DFT results

The reaction Si-H* + InMe2(dmp) → Si-InMe(dmp)* + CH4 (ligand exchange on a hydrogen-ended surface; dmp = 3-dimethylaminopropyl) on dimerized silicon (100)-(2×1) with one Si–H bond per dimer atom (1.18 nm² cell) was studied in r²SCAN+rVV10 (remark: not checked against measurements; includes a rearrangement after desorption), where its overall energy barrier including desorption (largest rise from any state to a subsequent one) equals 1.23 eV.

HfCp(NMe2)3 adsorbed on hydroxylated wurtzite ZnO(0001), with 5.6 bridging OH per nm² (coverage 0.92 per nm², intact) was studied in HSE06-D3//r²SCAN+rVV10 (remark: not checked against measurements; partly dissociated, with a bond stretched by over 18%; the slab has an unscreened polarization field; a bond of the surface opens), where its E_ads (negative for stable adsorption) equals -2.55 eV.

Ga migration by the vacancy mechanism in RuTi in Pm-3m (on Ru's site, paired with a vacancy of Ru) was studied in optB86b-vdW on r²SCAN geometries (remark: not checked against measurements; an upper bound; activation energies built on it missed their lab check), where its migration barrier in all three dimensions equals 3.98 eV and its peak energy of the highest impurity–vacancy exchange step, measured from the most strongly bound impurity–vacancy pair equals 3.19 eV.

Within r²SCAN+rVV10, an N atom (in C16H41N4Ta; bonded to H, 2 C and Ta) of reacted Ta(NtBu)(NEt2)3 (turned into C16H41N4Ta (with H2 from the slab, on O)) on Al2O3 (amorphous, 7.2 surface OH per nm²) (coverage 0.45 per nm²) (remark: one small patch, and a learned potential made the glass; the surface is metastable, as it has a lower form; other products may be lower) is found to have an internuclear distance of the nitrogen-hydrogen bond of 1.02 Å, an internuclear distance of the nitrogen-carbon bond of 1.49 Å, an internuclear distance of the nitrogen-tantalum bond of 2.32 Å and a height above the topmost non-hydrogen atom of the adsorbate-free surface of 1.3 Å.